DFT results

## regular Ge-Ge bond with added NH near the interface of nitrided GeO2 on Ge(001), Ge side of interface 2, d = 1.1 Å
DFT-HSE06 results
remark: one site in one model; one charge is only metastable; a lower structure may be missing; the defect moves or rebonds away from this site; a nearby site is lower; a lower state of another sort isn't counted; this method missed its lab check
(+1/0) charge transition level above the Ge VBM: -1.04 eV

## Be diffusion along the coincidence interface of Rh(111) with Ti-terminated TiN(111), matched at 16:13 surface cells, rotated by 13.9°, TiN strained by -0.4% and -0.4%
DFT-PBEsol results
remark: the same calculation in r2SCAN missed its lab check; an idealized interface
relative energy of substitutional Be, referenced to the most stable Be state there: 0.00 eV
relative energy of the Be interstitial or interstitialcy, referenced to the most stable Be state there: 1.20 eV

## amorphous In-Ga-Zn oxide (In:Ga:Zn = 5:1:3), Zn atom (bonded to 5 O; to 4 O without the defect; 2.77 Å from the defect) at interstitial H (charge -1; as a hydroxyl; nearest metals Ga at 2.3 Å, Zn at 2.4 Å, In at 2.7 Å, Zn at 2.8 Å and In at 2.9 Å)
DFT-r2SCAN results
remark: such values missed their lab check; a learned potential made the glass; it may ionize in a larger cell; metals trap two of the electrons, and in HSE06 such forms are almost never as stable as charge +1; includes a lasting rearrangement of the glass
C_Q(⁶⁷Zn): 27.7 MHz
EFG tensor asymmetry: 0.83

## the reaction WF6* + H* → WF5* + HF* on W(110)
RPBE//rev-vdW-DF2 results
remark: this method puts whole depositions too far uphill; an adsorbed state has a lower form, perhaps behind a barrier
reaction energy E_rxn, non-interacting separate adsorbates: -0.05 eV

## Ga-La co-doped h-BN-like AlN (12.5% Ga, 12.5% La of cation sites), constrained to be planar, σ = 0, single SQS configuration, Al36Ga6La6N48
r2SCAN+rVV10 results
volume per cation site: 22.54 Å³
lattice constant ratio (c/a): 1.327

## AlH2(N(CH3)2) surface species on Al-terminated NiAl(100)
detailed balance with unit sticking on r2SCAN+rVV10//rev-vdW-DF2 results
remark: the same calculation in rev-vdW-DF2 missed its lab check on binding energies
log10 of the thermal desorption rate constant k_des in s⁻¹ at 200 °C: -17.2
log10 of the thermal desorption rate constant k_des in s⁻¹ at 300 °C: -10.9
log10 of the thermal desorption rate constant k_des in s⁻¹ at 400 °C: -6.6

## a perfect crystal of fcc Cu, pulled normal to (335) at 0 K with the lateral lattice held and no shear, in its smallest cell, which allows no slip, tension positive
DFT-r2SCAN results
stress along the loading direction at 0% strain: 0.1 GPa
stress along the loading direction at 3% strain: 6.8 GPa
stress along the loading direction at 6% strain: 12.1 GPa
stress along the loading direction at 9% strain: 16.3 GPa
stress along the loading direction at 12% strain: 19.4 GPa
stress along the loading direction at 15% strain: 21.6 GPa

## GaP, vacancy–N defect pair (V_P–N_P), charge 0, spin 1/2, about C1 symmetry, nucleus: P with 4 Ga at 2.35 to 2.45 Å, 2.45 Å from the atom with the most spin
PBEsol on HSE06 geometries results
remark: this charge is never the stable one; the isotropic part lacks core polarization; in a test radical the isotropic part was over 25% off the all-electron value
isotropic component of the phosphorus-31 hyperfine tensor: 145 MHz
³¹P anisotropic hyperfine coupling constant b (A∥ = a + 2b): 17.0 MHz

## (101) face of alpha-cristobalite SiO2 with 2.4 O-bound trimethylsilyl groups and 2.4 OH groups per square nanometre, C atom (in a molecule with no bond to the surface; bonded to 2 O and C) of intact adsorbed EtCOOH, surface coverage 0.61 nm⁻²
HSE06 ΔSCF on r2SCAN+rVV10 geometries results
remark: not checked against measurements; one of several forms of this termination; at best metastable, as a reacted form is lower; less sure, as electrons probably drifted into a level that the hole pulls down
C 1s binding energy shift referenced to gas-phase C2H5COOH (C bonded to 2 O and C): -0.99 eV

## amorphous In-Ga-Zn-O (In:Ga:Zn = 1:2:1), O atom (bonded to 3 In and 1 Zn; 3.13 Å from the defect) at an O vacancy with one H 3.3 Å away (charge -1; as H on metal; the missing O was bonded to 2 Ga and 1 Zn; the metals nearest to the vacant site are In at 1.5 Å, Ga at 1.8 Å, Zn at 2.1 Å, In at 3.2 Å and Ga at 3.3 Å)
LAK on r2SCAN geometries results
remark: such values missed their lab check; a learned potential made the glass; metals trap two of the electrons, and in HSE06 such forms are almost never as stable as charge +1
¹⁷O C_Q: 3.59 MHz

## gas-phase dissociative ionization e⁻ + Cr(CO)4(NMe3) → Cr(CO)4 + NMe3⁺ + 2 e⁻
ωB97M-V//ωB97X-D3(BJ) results
remark: not checked against measurements
thermochemical threshold Eth(0 K): 9.14 eV

## hydrogenated amorphous silicon carbide (SiC:H) with 42% H (modelled as Si40C44H60), reaction Si-C + H2S → Si-SH + H-C of one molecule with one Si-C bond, at one 1.9 Å bond picked for a low transition state, with the attacked Si bonded to 4 C, and the leaving C to 4 Si at angles of 84°, 104° and 136° to the bond, at the transition state
r2SCAN+rVV10 results
remark: the glass is a bond-switching model
r(Si_attacked–C_leaving): 2.55 angstrom
distance between the attacked Si and the S of the molecule: 2.85 angstrom
separation of the migrating hydrogen from the molecule-derived sulfur: 2.27 angstrom
distance d(C–H) between the leaving and transferred atoms: 1.13 angstrom